First-principles data

the gas-phase oxidative addition WCp2 + HF → WHCp2F by r2SCAN-D4//ωB97X-D3(BJ) (remark: the same calculation in ωB97M-V missed its lab check on transition metals' reaction enthalpies; strong spin-orbit coupling is left out) => Δ$_r$H(298 K) -200.0 kJ mol⁻¹